First-principles data

reaction Rh(MeCp)* + O* → Rh* + cyclo[C(CH3)(O)CHCHCHCH]* on Rh(100)
functional: rev-vdW-DF2
remark: this method missed its lab check; a ligand is bound by another atom than usual; an adsorbate's ring lies on the surface, and has nearly left its metal; the saddle is only one stage's, and another may be higher; DFT didn't follow the whole path
transition-state energy relative to the separately adsorbed reactants: 1.81 eV

*CH3C(O)2CHC(CH3)O + *O → *CH3C(O)2CHC(CH2)O + *OH on Ir(100)
functional: RPBE//rev-vdW-DF2
transition-state energy relative to the separately adsorbed reactants: 0.73 eV